Simulation summary

We ran DFT-r2SCAN on the (0001) surface plane of rhombohedral CaSc3Rh4 (space group R-3m) (terminated by Ca over Rh) and found that its work function φ is 2.46 eV.
When the (103) surface plane of tetragonal ZrGa (space group I41/amd) (terminated by Zr over Zr and 2 Ga) is calculated with DFT-r2SCAN, the mean tensile surface stress (τ11 + τ22)/2 is 1.2 N/m.
When Ni3(BO3)2 kotoite is calculated with r2SCAN+U, the distance between the nearest boron and oxygen atoms is 1.37 Å and the distance between the nearest nickel and oxygen atoms is 2.03 Å.
When Al on Zr's site in Y4Zr3O12 (space group P-1) (site 1a at 0 0 0) is calculated with DFT-HSE06 (remark: further charges may be stable), the (+/−) thermodynamic transition level above the valence band edge is 1.37 eV and the (+/−) thermodynamic transition level below the conduction band edge is 4.45 eV.
We ran r2SCAN with HSE06 band edges on Ti vacancy in Ti2Rh2SbAs (space group Pm) (site 1b at 0.63 0.5 0.88, in the growth that favours it most) (remark: further charges may be stable) and found that its formation energy at the VBM for charge state -4 is 4.24 eV.
We ran DFT-r2SCAN on the (100) surface plane of orthorhombic ZrFe4Si2 (space group Pnnm) (terminated by half a layer of Zr over Fe) and found that its atom-projected moment m of the Fe atoms closest to the surface is 2.73 μB.
We ran DFT-HSE06 on AuSbTe (space group P21/c) and found that its calculated energy band gap of an isolated layer is 1.06 eV.
When a neutral vacant silicon site in 1T-SiTe2 (Si-rich) is calculated with r2SCAN+rVV10 (remark: ends as Te on Si's site beside a vacancy of Te), the formation energy before geometry optimization is 1.56 eV.